DFT results

r2SCAN run on Mn2NiPtSb2 (P-4m2) finished: mass density = 9.07 g/cm³, signed distance to the hull of all other phases (positive above) = 9 meV atom⁻¹, crystal binding energy relative to isolated atoms = 4.13 eV/atom, electronic density of states at the Fermi level N(EF) = 0.30 per eV per atom
r²SCAN+rVV10 run on CsAg2ICl2 (P21/m) finished: mass density = 4.86 g/cm³, signed distance to the hull of all other phases (positive above) = 5 meV atom⁻¹, crystal binding energy relative to isolated atoms = 2.96 eV/atom
r2SCAN run on Li3Al2(PO4)3 (P1) finished: mass density = 2.44 g/cm³, signed distance to the hull of all other phases (positive above) = 64 meV atom⁻¹, crystal binding energy relative to isolated atoms = 5.50 eV/atom
r2SCAN run on Li3CaLa2Tl3 (Amm2) finished: mass density = 6.45 g/cm³, signed distance to the hull of all other phases (positive above) = 19 meV atom⁻¹, crystal binding energy relative to isolated atoms = 2.71 eV/atom, electronic density of states at the Fermi level N(EF) = 0.95 per eV per atom
r²SCAN+rVV10 run on rubidium calcium chloride (R-3) finished: mass density = 2.39 g/cm³, signed distance to the hull of all other phases (positive above) = 44 meV atom⁻¹, crystal binding energy relative to isolated atoms = 4.00 eV/atom
r2SCAN run on Li2MnF5 (C2/c) finished: mass density = 3.25 g/cm³, signed distance to the hull of all other phases (positive above) = 0 meV atom⁻¹, crystal binding energy relative to isolated atoms = 4.38 eV/atom
r²SCAN+U run on NaV2O5 (C2/m) finished: mass density = 3.59 g/cm³, signed distance to the hull of all other phases (positive above) = 38 meV atom⁻¹ [measured: NaV2O5 (α', Pmn21): density = 3.47 g/cm³ (X-ray density from lattice constants)]
r2SCAN run on Mg3B2 (P63/mmc) finished: mass density = 2.16 g/cm³, crystal binding energy relative to isolated atoms = 3.59 eV/atom, electronic density of states at the Fermi level N(EF) = 0.21 per eV per atom
PBE run on Mn2PdSn (F-43m) finished: mass density = 8.63 g/cm³, signed distance to the hull of all other phases (positive above) = 181 meV atom⁻¹, crystal binding energy relative to isolated atoms = 3.76 eV/atom, electronic density of states at the Fermi level N(EF) = 0.74 per eV per atom
PBE run on LiNiN (P-6m2) finished: mass density = 3.38 g/cm³, signed distance to the hull of all other phases (positive above) = 212 meV atom⁻¹, crystal binding energy relative to isolated atoms = 3.94 eV/atom, electronic density of states at the Fermi level N(EF) = 0.50 per eV per atom
r2SCAN run on MgVO3 (Cmcm) finished: mass density = 4.07 g/cm³, signed distance to the hull of all other phases (positive above) = 100 meV atom⁻¹, crystal binding energy relative to isolated atoms = 5.70 eV/atom
r²SCAN+rVV10 run on KBeAs (P213) finished: mass density = 3.14 g/cm³, signed distance to the hull of all other phases (positive above) = 187 meV atom⁻¹, crystal binding energy relative to isolated atoms = 2.99 eV/atom
r2SCAN run on Mg2CdBi2 (Pbcn) finished: mass density = 6.59 g/cm³, signed distance to the hull of all other phases (positive above) = 59 meV atom⁻¹, crystal binding energy relative to isolated atoms = 1.97 eV/atom, electronic density of states at the Fermi level N(EF) = 0.02 per eV per atom
r2SCAN run on Li2CaPb (Fm-3m) finished: mass density = 5.07 g/cm³, signed distance to the hull of all other phases (positive above) = -36 meV atom⁻¹, crystal binding energy relative to isolated atoms = 2.54 eV/atom, electronic density of states at the Fermi level N(EF) = 0.02 per eV per atom
r2SCAN run on ZrFe2Co4P4 (Amm2) finished: mass density = 7.47 g/cm³, crystal binding energy relative to isolated atoms = 4.95 eV/atom, electronic density of states at the Fermi level N(EF) = 0.50 per eV per atom
r2SCAN run on Mg2AlO2(BO3) (P2/m) finished: mass density = 3.34 g/cm³, signed distance to the hull of all other phases (positive above) = 82 meV atom⁻¹, crystal binding energy relative to isolated atoms = 5.99 eV/atom
r2SCAN run on Cs2CuO2 (Ibam) finished: mass density = 5.21 g/cm³, signed distance to the hull of all other phases (positive above) = 164 meV atom⁻¹, crystal binding energy relative to isolated atoms = 3.19 eV/atom
PBE run on LaNiAs (P63/mmc) finished: mass density = 7.27 g/cm³, signed distance to the hull of all other phases (positive above) = -28 meV atom⁻¹, crystal binding energy relative to isolated atoms = 5.06 eV/atom, electronic density of states at the Fermi level N(EF) = 0.34 per eV per atom
r2SCAN run on UMn4Al8 (I4/mmm) finished: mass density = 5.52 g/cm³, signed distance to the hull of all other phases (positive above) = -7 meV atom⁻¹, crystal binding energy relative to isolated atoms = 3.93 eV/atom, electronic density of states at the Fermi level N(EF) = 0.44 per eV per atom [measured: density = 5.6 g/cm³ (ThMn12 type, X-ray density)]
r²SCAN+U run on MnTiO2F2 (I41md) finished: mass density = 4.13 g/cm³
PBE run on Nb5SiB2 T2 phase finished: mass density = 7.48 g/cm³, signed distance to the hull of all other phases (positive above) = -24 meV atom⁻¹, crystal binding energy relative to isolated atoms = 7.17 eV/atom, electronic density of states at the Fermi level N(EF) = 0.42 per eV per atom
r2SCAN run on ScAsO3 (R3m) finished: mass density = 3.84 g/cm³, signed distance to the hull of all other phases (positive above) = 26 meV atom⁻¹
r2SCAN run on Mn2RuSi (F-43m) finished: mass density = 7.81 g/cm³, crystal binding energy relative to isolated atoms = 4.72 eV/atom, electronic density of states at the Fermi level N(EF) = 0.56 per eV per atom
r2SCAN run on Pb2TiTcO6 (Pnc2) finished: mass density = 8.68 g/cm³, signed distance to the hull of all other phases (positive above) = 5 meV atom⁻¹, crystal binding energy relative to isolated atoms = 5.38 eV/atom